Calculated properties

| formula | case | theory | remark | zinc-67 quadrupolar coupling C_Q [MHz] |
|---|---|---|---|---|
| melt-quenched amorphous InGaZnO₄ (quench rate 270 K/ps) | Zn atom (bonded to 5 O; to 4 O without the defect; 3.70 Å from the defect) at an O vacancy (charge +2; the missing O was bonded to 1 In, 1 Ga and 2 Zn; nearest metals Zn at 1.6 Å, In at 2.3 Å, Zn at 2.3 Å, Ga at 2.7 Å and In at 3.4 Å) | HSE06 on r2SCAN geometries | such values missed their lab check; a learned potential made the glass | -35.0 |